Computed values

Within rev-vdW-DF2, the reaction Ru(chd)(CO)* → Ru(CO)* + chd* on Ru(10-11) (chd: 1,3-cyclohexadiene) (remark: close to its periodic image, so may depend on the cell's size; the barrier may be too low, as DFT didn't follow the whole path; DFT didn't follow the whole path) is found to have a Ru–C distance in the transition state, breaking bond of 3.44 Å, an absolute value of the transition-state imaginary frequency, frozen slab of 45 cm^-1, a Bader charge on the adsorbate in the transition state (net) of -0.75 e and a ZPE difference between transition state and initial state of -0.04 eV.